Simulation summary

According to r²SCAN+rVV10, C₄H₈ClNO₂S (P2₁/c) has an E(VB) − E(VB−1) of 0.00 eV.
At the r2SCAN level, W₂O₃(PO₄)₂ (Pnma) shows an E(VB) − E(VB−1) of 0.00 eV.
At the r2SCAN level, La2MoO4(SeO3)2 (P-1) shows an E(VB) − E(VB−1) of 0.05 eV.
At the r2SCAN level, Ag2CuPO4 (P1) shows an E(VB) − E(VB−1) of 0.51 eV.
According to r²SCAN+rVV10, BaPtS₂ (Cmcm) has an E(VB) − E(VB−1) of 0.68 eV.
At the r²SCAN+rVV10 level, C₁₀H₆CdN₁₂ (I4₁/amd) shows an E(VB) − E(VB−1) of 0.00 eV.
According to r2SCAN, Sr4Sb2O9 (P21/c) has an E(VB) − E(VB−1) of 0.00 eV.
At the r2SCAN level, Sr₆N₃Br₂F (P3̄m1) shows an E(VB) − E(VB−1) of 0.00 eV.
At the r2SCAN level, magnesium cyanamide (P6₃/mmc) shows an E(VB) − E(VB−1) of 0.00 eV.
According to r2SCAN, LiNb(PO4)2 (C2/m) has an E(VB) − E(VB−1) of 0.21 eV.
At the r²SCAN+rVV10 level, AgHg(BF₄)F₂ (P1) shows an E(VB) − E(VB−1) of 0.13 eV.
According to r²SCAN+rVV10, C₁₄H₁₆N₂O₃ (P1̄) has an E(VB) − E(VB−1) of 0.46 eV.
According to r2SCAN, BaCeN₂ (P6₃/mmc) has an E(VB) − E(VB−1) of 0.42 eV.
According to r²SCAN+rVV10, C10H21NO7 (P21) has an E(VB) − E(VB−1) of 0.00 eV.
According to r²SCAN+rVV10, Sr₆Sn₂NF (Fm3̄m) has an E(VB) − E(VB−1) of 0.00 eV.
At the r²SCAN+rVV10 level, FrAgThS₃ (Cmcm) shows an E(VB) − E(VB−1) of 0.00 eV.
At the r²SCAN+rVV10 level, Rb₃Ca₂MgCl₉ (P3̄m1) shows an E(VB) − E(VB−1) of 0.00 eV.
At the r²SCAN+rVV10 level, Tl₂ZnI₄ (P2₁) shows an E(VB) − E(VB−1) of 0.03 eV.
At the r²SCAN+rVV10 level, C₁₀H₂₆Cl₂MgN₆O₈ (P1̄) shows an E(VB) − E(VB−1) of 0.19 eV.
At the r2SCAN level, ZnAl₂SeS₃ (P1) shows an E(VB) − E(VB−1) of 0.13 eV.
At the r2SCAN level, Ba₃Sr₂Si₂N₆ (C2/c) shows an E(VB) − E(VB−1) of 0.00 eV.
At the r²SCAN+rVV10 level, Tl₃LaNd₂Te₆ (C2/m) shows an E(VB) − E(VB−1) of 0.87 eV.
According to r2SCAN, Ca₂Bi₂O₅ (P2₁/c) has an E(VB) − E(VB−1) of 0.00 eV.
According to r²SCAN+rVV10, Cs₃In₂Cl₉ (R3̄c) has an E(VB) − E(VB−1) of 0.00 eV.